DFT results

According to PET-MAD-S 1.6 (machine-learned potential), Ta2WRu3 [Amm2, orthorhombic] has a formation energy per atom of -0.1 eV per atom.
According to BLYP, CaPtLi2 [P4/mmm, tetragonal] has a formation energy per atom of -0.6 eV per atom.
At the PBEsol level, TaNb2Mn3Co3Ga3 [Imm2, orthorhombic] shows a formation energy per atom of -0.3 eV per atom.
According to LDA, Ca2La4Ge2ON [I4/mmm, tetragonal] (remark: doubtful: it includes the strain energy of another functional's geometry) has a formation energy per atom of -1.3 eV per atom.
According to MACE-MPA-0 (machine-learned potential), MoNiGa [I4mm, tetragonal] has a formation energy per atom of -0.1 eV per atom.
According to PBEsol, Cs2PdH3Cl [Amm2, orthorhombic] has a formation energy per atom of -0.7 eV per atom.
At the SevenNet-l3i5+D3(BJ) (machine-learned potential) level, AgCd2InS4 [I-42m, tetragonal] shows a formation energy per atom of -0.6 eV per atom.
At the optB88-vdW level, SiO2 (silicon dioxide) [Pnma, orthorhombic] (remark: doubtful: it includes the strain energy of another functional's geometry) shows a formation energy per atom of -2.8 eV per atom. Experimentally, SiO2 (alpha quartz, P3121) has a formation enthalpy of -910.94 kJ/mol.
At the LDA level, ZnAs2 [Pna21] shows a formation energy per atom of -0.1 eV per atom. In the lab, ZnAs2 (P21/c) shows a formation enthalpy of -7.6 kcal/mol, or -0.11 eV/atom (298 K).
According to LDA, TaNb2C2 [Immm, orthorhombic] has a formation energy per atom of -0.6 eV per atom.
At the r2SCAN level, AgCuSn [I4/mmm, tetragonal] (remark: doubtful: it includes the strain energy of another functional's geometry) shows a formation energy per atom of 0.1 eV per atom.
At the MS-PBEl level, Ti2Ag2C [R-3m] (remark: doubtful: it includes the strain energy of another functional's geometry) shows a formation energy per atom of -0.4 eV per atom.
According to rVV10, SnSi6C7 [R3m, rhombohedral] (remark: doubtful: it includes the strain energy of another functional's geometry) has a formation energy per atom of 0.0 eV per atom.
At the r²SCAN+SOC level, K2SnHfSe4 [P2/m] shows a formation energy per atom of -1.3 eV per atom.
According to r²SCAN+SOC, LaGaSi [Pmmm, orthorhombic] has a formation energy per atom of -0.8 eV per atom.
According to WC, LiBa2NS [P4/mmm, tetragonal] has a formation energy per atom of -1.1 eV per atom.
At the HSE06 level, In4PBiSb2 [R3m, rhombohedral] shows a formation energy per atom of -0.2 eV per atom.
According to r²SCAN-L, Cu7Ag [Fm-3m, cubic] has a formation energy per atom of 0.1 eV per atom.
At the PBEsol level, InAl4N2As3 [R3m, rhombohedral] shows a formation energy per atom of -0.3 eV per atom.
According to PET-MAD-S 1.6 (machine-learned potential), SrMg2Sb2 [I4/mmm, tetragonal] has a formation energy per atom of -0.8 eV per atom.
According to PBEsol, Mg4Bi2O [I4/mmm] has a formation energy per atom of -0.9 eV per atom.
At the SevenNet-0 (machine-learned potential) level, SrZrP2O8 [P-3m1, trigonal] shows a formation energy per atom of -2.8 eV per atom.
According to HSE06, CuAlBr4 (cuprous aluminum tetrabromide) [I-4, tetragonal] (remark: doubtful: it includes the strain energy of another functional's geometry) has a formation energy per atom of -1.1 eV per atom.
According to r²SCAN+D3(BJ)-ATM, tetragonal strontium zirconium oxide [I4/mcm, tetragonal] has a formation energy per atom of -3.6 eV per atom. Experimentally, SrZrO3 (Pnma) has a formation enthalpy of -1767.3 kJ/mol, or -3.6634 eV/atom (298 K).
According to LDA, Pb3HgS2Se2 [R3m, rhombohedral] has a formation energy per atom of -0.4 eV per atom.
According to LDA, InGaAlBP4 [I-4, tetragonal] (remark: doubtful: it includes the strain energy of another functional's geometry) has a formation energy per atom of -0.3 eV per atom.
According to AM05, Cu2SnSTeSe [P2_1, monoclinic] (remark: doubtful: it includes the strain energy of another functional's geometry) has a formation energy per atom of -0.2 eV per atom.
According to PET-MAD-S 1.6 (machine-learned potential), Sc3Cu4Si2 [P-62m] has a formation energy per atom of -0.6 eV per atom.
According to r²SCAN+rVV10, Sn4Te4SeS [P2/m, monoclinic] has a formation energy per atom of -0.3 eV per atom.
At the LDA+SOC level, CsRb2As [Fm-3m, cubic] (remark: doubtful: it includes the strain energy of another functional's geometry) shows a formation energy per atom of -0.3 eV per atom.
At the AM05 level, Zr2CuZn [P4/mmm] shows a formation energy per atom of -0.2 eV per atom.
According to r2SCAN, La2Y2Pt2O [I4/mmm, tetragonal] has a formation energy per atom of -1.7 eV per atom.